First-principles data

Calculations on Pb2ScSbO6 (space group R3) with r2SCAN yield a volume of 13.4 Å³ per atom.
With r2SCAN, we obtain for Na$_3$TeF (space group P6$_3$/mmc) a volume of 20.5 Å³ per atom.
With r²SCAN+rVV10, we obtain for SrCrMoS$_4$ (space group Pm) a volume of 21.4 Å³ per atom.
Calculations on Mg$_3$In (space group Fm-3m) with PBE yield a volume of 22.9 Å³ per atom.